DFT results

Q: What does SevenNet-l3i5 (machine-learned potential) give for rock-salt HfN?
A: The bulk modulus is 260 GPa.
Experimentally, it has a bulk modulus of 306 GPa (rock salt).

Task: estimate the PBE+D2 result for a sheet of NbS2 (two layers, parallel, S over Nb).
Answer: electron work function 5.34 eV

Task: estimate the RPBE result for ScLuCsCAs (P4mm, No. 99) (2:2 superlattice).
Answer: calculated band gap E_g 0.54 eV

Task: estimate the PET-OMat-S (machine-learned potential) result for Al2CuNi (P4/mmm, No. 123).
Answer: bulk modulus 137 GPa